| Formula | Space group | Theory | Largest atomic moment [μB] | Magnetisation [T] | Size of the spin polarisation at Fermi level [%] | Lead of parallel spins over the best other order [meV per magnetic atom] |
|---|---|---|---|---|---|---|
| CsMn4As3 | P4/mmm, tetragonal | DFT (PBE) | 3.43 | 0.00 | 0.0 | -106 |